Simulation summary

Task: estimate the r2SCAN result for tetragonal Sr3ReO6 [I4/m].
Answer: crystal density 6.171 g/cc, mean nearest-neighbour distance 2.098 Å, cell parameter a 5.837 Å, c-axis lattice parameter 8.609 Å and average nearest-neighbor distance around Sr (CN = 6) 2.605 Å

Task: estimate the r2SCAN result for a neutral vacancy on the Pt sublattice (V_Pt) (site 3 of 4) in rhombohedral Pt4CuAl7 [R3m] (48-atom cell, from the pure elements).
Answer: formation energy E_f 3.6 eV